Computed values

At the AM05 level, MoWCd$_{2}$N$_{4}$ in P$\bar{6}$m2 shows a mean density of states in a window of roughly ±0.2 eV centred on E$_{F}$ of 0.130 states/eV per atom.
According to BEEF-vdW, Au5In in P2/m has a formation enthalpy of -0.07 eV atom⁻¹.